scheelite ZrGeO4, +1.5% strain applied along the [001] axis by GLLB-SC (remark: doubtful) → harmonic mean of the directional hole effective masses 1.732 m0
vacancy-ordered double perovskite Cs2TeCl6, -1.5% strain applied along the [110] axis by PBEsol (remark: doubtful) → harmonic mean of the directional hole effective masses 1.999 m0
γ-GaSe in R3m by LDA → harmonic mean of the directional hole effective masses 0.182 m0; vs measured: GaSe (phase not stated): hole mass = 0.5 m_e (density-of-states, approximate value, p-type, Hall constant)
HfSn2SiO8 in Cmmm by PBE → harmonic mean of the directional hole effective masses 1.868 m0